Simulation summary

- Σ9 (5 5 11)/(1 1 13)[1-10] asymmetric tilt grain boundary in diamond-cubic Si: HSE (remark: from thin grains and few k-points, so it can be tenths of an eV off; a lower structure may exist) calculated band gap 1.26 eV, E_HO − E_VBM(bulk) -0.07 eV, lowest unoccupied level measured from the bulk CBM 0.08 eV